Calculated properties

| compound | symmetry | system | theory | remark | result |
|---|---|---|---|---|---|
| clean silicon (111)-2×2 with adatoms | - | band of the Si-C stretch of CH3 bonded to Si (mixed with the wag of SiH2 bonded to C and Si; one mode per cell) at the reacting site after the step SiH3CH3(g) → SiH2CH3* + H* (at an adatom and the nearest rest atom (bare Si and bare Si)), 1.5 nm² cell | rev-vdW-DF2 | not checked against measurements; the product may have lower forms | integrated IR absorption intensity per cell, polarised along the surface normal 11 km/mol |
| gaseous AlBr3(C2H4) | - | name: tribromo(ethylene)aluminium | G0W0@ωB97X-D3(BJ)//ωB97X-D3(BJ) | not checked against measurements | ionization energy of occupied level 8, counted from the highest, degenerate levels grouped 14.9 eV; ionization energy of occupied level 9, counted from the highest, degenerate levels grouped 16.4 eV; ionization energy of occupied level 10, counted from the highest, degenerate levels grouped 17.9 eV; ionization energy of occupied level 11, counted from the highest, degenerate levels grouped 21.1 eV; ionization energy of occupied level 12, counted from the highest, degenerate levels grouped 23.8 eV; ionization energy of occupied level 13, counted from the highest, degenerate levels grouped 26.3 eV |
| orthorhombic Hf0.5Zr0.5O2 between TiN(111) electrodes | - | O atom (bonded to 2 Zr at 1.99 to 2.15 Å and 1 Ti at 2.09 Å; 3.0 Å from the defect's centre; 1.9 Å into the orthorhombic Hf0.5Zr0.5O2 from the electrode's outer plane that the polarization points towards) at interstitial H (1.8 Å into the orthorhombic Hf0.5Zr0.5O2 from the electrode's outer plane that the polarization points towards) in a stack | LAK ΔSCF on r2SCAN geometries | atoms' shifts narrowly missed their lab check; one small model of the interface; the stack's own moments are left out; the oxide's binding energies are probably too high | O 1s CEBE (zero at E<sub>F</sub>, scale calibrated to one measured line) 530.48 eV |
| bimolecular gas-phase abstraction step GeH<sub>3</sub> + NbF<sub>5</sub> → GeH<sub>3</sub>F + NbF<sub>4</sub> | - | - | PW6B95-D3(BJ)//ωB97X-D3(BJ) | the same calculation in ωB97M-V missed its lab check on transition metals' reaction enthalpies | H(products) − H(reactants) at 298 K -20.9 kJ mol⁻¹ |
| Mo((CH3)3CN)2Cl2 adsorbed on Mo(110) precovered with 9.1 CO per nm² | - | 1.75 nm² cell | rev-vdW-DF2 | this method missed its lab check on clean surfaces; the surface itself rearranges; the layer rearranges into a higher form than its reference, and a lower one may exist; it may split as it lands; a ligand has nearly left the adsorbed molecule | adsorption energy (negative values indicate binding) -2.47 eV |
| a-Ga-Zn-O (cation ratio Ga:Zn = 2:1) | - | O atom (bonded to 2 Ga and 1 Zn; 3.53 Å from the defect) at interstitial H (charge +1; as a hydroxyl; nearest metals Zn at 2.3 Å, Ga at 2.4 Å, Zn at 2.5 Å, Ga at 2.7 Å and Ga at 3.2 Å) | LAK on r2SCAN geometries | such values missed their lab check; a learned potential made the glass; includes a lasting rearrangement of the glass | ¹⁷O quadrupolar coupling constant C_Q 4.00 MHz |
| cubic BN | - | interstitial Mn atom (Mn<sub>i</sub>) | DD-RSH-CAM | a lower state may be missing; this method missed its lab check on levels | zero-phonon line for electron capture in charge state +2 4.99 eV; reorganization energy for electron capture by the q = +2 defect 0.66 eV; mean energy of the phonons coupled to electron capture by a center of charge +2 133 meV; lower bound to the Huang-Rhys S factor for electron capture at a centre in charge state +2 5.0; classical electron capture barrier ΔE<sub>b</sub> (initial charge +2) 7.05 eV; emission peak energy for radiative electron capture in charge state +2 4.32 eV |
| TiSi2 | Fddd | randomly placed Ta atoms on Ti sites, 2.9 per 100 lattice sites, or 9% of the Ti sites, atoms at rest, averaged over directions | LDA + Kubo-Greenwood on PBEsol geometries | the extrapolation to zero broadening is over 20% unsure; may be somewhat high, as the method gives the perfect crystal a resistivity too | residual resistivity ρ<sub>0</sub> 4.5 μΩ cm; residual resistivity per unit defect concentration 1.6 μΩ cm per % of sites |
| layered hexagonal (held flat) Zn0.67Mg0.33O with Ti on 4.17% of the cation sites and compensating vacancies on 4.17% of the cation sites | - | stress-free, one quasi-random Zn28Mg16Ti2O48 cell | r2SCAN+rVV10 | - | average effective coordination number of Zn 4.6; average first-shell bond length of Zn 2.031 Å; average effective coordination number of Mg 4.6; average first-shell bond length of Mg 2.021 Å; average effective coordination number of Ti 4.5; average first-shell bond length of Ti 1.886 Å |
| O_i near the a-HfO<sub>2</sub>/a-In<sub>3</sub>GaZn<sub>2</sub>O<sub>8</sub> interface | - | 4.3 Å into the amorphous In3GaZn2O8 from interface 2, bonded to 2 In + 2 Zn at charge +2, bonded to 3 In + 1 Zn at charge -2 | DFT (r2SCAN) | one site in one model; includes a wider rearrangement of the stack; not converged with the cell's size; the same calculation in HSE06 missed its lab check | effective correlation energy U_eff at charge state -1 -0.33 eV |
| clean monoclinic ZrO<sub>2</sub>(-111) | - | ordered monolayer of the amine C10H6F17N (R-NH2 → RNH2*, R = 1H,1H,2H,2H-perfluorodecyl) | BEEF-vdW on rev-vdW-DF2 geometries | not checked against measurements; a small difference, which magnifies errors | ΔE per added molecule (2.25 → 3.38 molecules/nm², ΔE < 0 favorable) -1.2 eV |
| nonpolar layered hexagonal AlN with its layers held flat and calcium substituting for 2.08% of the cations and oxygen for 2.08% of the anions | - | stress-free, one quasi-random Al47CaN47O cell | DFT (LDA) | not checked against measurements | relative energy (wurtzite phase = 0) 176.5 meV per formula unit |